At the hybrid DFT (HSE06) level, Pb₂BeS₃ [Immm] shows an atomic volume of 21.7 Å³ per atom.
At the DFT-LDA level, Cu₇Si [Fm3̄m] shows an atomic volume of 11.0 Å³ per atom.